Calculated properties

* bare W(110) surface, reaction [C5H7O2]* + HfCp(NMe2)3 → NMe2* + [C5H7O2]Hf(C5H5)(NMe2)2* (HfCp(NMe2)3 = (cyclopentadienyl)tris(dimethylamido)hafnium) at a full inhibitor layer of acetylacetone (enol) (bound by Hacac → C5H7O2* + ½ H2; 2.7 per nm²), 1.48 nm² surface unit cell, gas-phase pressure of 10 Pa: transition-state theory on r²SCAN+rVV10 (remark: not checked against measurements; from a constrained structure, not a true saddle; with estimated vibrations) log10 of the prefactor of the reaction from the adsorbed state in s⁻¹ (250 °C) 8.2, log10 of the rate constant of the reaction from the adsorbed state in s⁻¹ (250 °C) -35.2
* amorphous Si₂₈B₆P₄O₇₅ (BPSG, 3 B : 2 P : 14 Si), reaction P=O + NH3 → P(NH2)-OH of one molecule with one P=O bond, at one 1.45 Å bond picked for a low transition state, with the attacked P bonded to O at 1.45, O at 1.56, O at 1.57 and O at 1.58 Å, and the double bond's O to P at 1.45 Å, the 1st of 2 such: r²SCAN on r²SCAN+rVV10 geometries (remark: barely checked against measurements; the glass is a bond-switching model; probably about 0.2 eV too low, to judge by coupled cluster on molecules) transition-state energy (relative to the free gas and the empty glass) 1.18 eV, activation barrier (from the molecule's lowest state beside the bond) 1.51 eV
* anatase TiO2 with 2 Nd for Ti and 1 O vacancy in 12 formula units, lowest arrangement found, stress-free, space group P1: r²SCAN+rVV10 (remark: not checked against measurements; the anatase cell is partly reconstructed) mean bond length of Ti 1.909 Å, effective coordination number of Ti 5.1, mean bond length of Nd 2.394 Å, effective coordination number of Nd 6.1
* amorphous InGaZnO4 of low density (5.24 g/cm³), Zn atom (bonded to 4 O; 3.07 Å from the defect) at an O vacancy (charge 0; the missing O was bonded to 2 Ga and 1 Zn; nearest metals Ga at 1.5 Å, Ga at 1.6 Å, Zn at 1.9 Å, Zn at 3.1 Å and Ga at 3.7 Å): r2SCAN (remark: not checked against measurements; a learned potential made the glass; with the core hole its sign may differ) initial-state Zn 1s binding-energy shift (relative to its element's mean in the defect-free film) 0.17 eV, initial-state Zn 1s binding-energy shift (relative to the same atom without the defect) 0.38 eV
* body-centered cubic rubidium, cell and coordinates from the r²SCAN meta-GGA: PBEsol ballistic conductance per area (across the (001) plane) 0.285 ×10¹⁵ S/m², ballistic conductance per area (across the (110) plane) 0.283 ×10¹⁵ S/m², ballistic conductance per area (across the (111) plane) 0.286 ×10¹⁵ S/m²
* reactant complex of the gas-phase reaction HfCp2Cl2 + SiF(OH)(OSiH3)2 → Hf(OSiF(OSiH3)2)CpCl2 + CpH, singlet; second reactant: a molecular model of a silanol beside a fluoride; surface modeled: silica: PBE0-D3(BJ)//ωB97X-D3(BJ) (remark: not checked against measurements) enthalpy at 298 K relative to the separated reactants -43.4 kJ/mol
* SiHI* → SiI* + H* step on the Si-terminated IrSi(011) slab (axes b < a < c): harmonic transition-state theory on rev-vdW-DF2 (remark: this method missed its lab check on barriers; the saddle has no imaginary mode on a rigid slab) log10 of the forward rate constant in s⁻¹ (200 °C) 8.3, log10 of the forward rate constant in s⁻¹ (300 °C) 9.0, log10 of the forward rate constant in s⁻¹ (400 °C) 9.6
* gas-phase dissociation AsMe2(iPr)⁺ → AsMe(iPr)⁺ + CH3: ωB97M-V//ωB97X-D3(BJ) (remark: not checked against measurements) dissociation energy at 0 K 2.33 eV